- amorphous SiO2 with 4.1 OH per nm², band of the symmetric Si-Cl stretch of Cl bonded to Si (one mode per cell) at the reacting site after the step O-H* + SiCl4 → O-SiCl3* + HCl, 1.5 nm² cell: r²SCAN+rVV10 (remark: one small patch, and a learned potential made the glass; the product may have lower forms) mean length of the stretching bonds 2.029 Å, Cartesian force constant between the bond's two atoms (along the bond) 15.6 eV/Å²